Within a photodiode's simulation (drift-diffusion, with HSE06's gap and AMSET on r²SCAN's bands), Pb3WO6 (C2/c) (remark: for evenly absorbed light, since the calculation absorbs none) is found to have a photodiode f_3dB of 2.68 GHz and a saturation current density J_sat of 3353.5 A/cm². Ra2BaO3 (P-3m1) was studied in DFT (r2SCAN), where its ΔHf equals -2.60 eV per atom.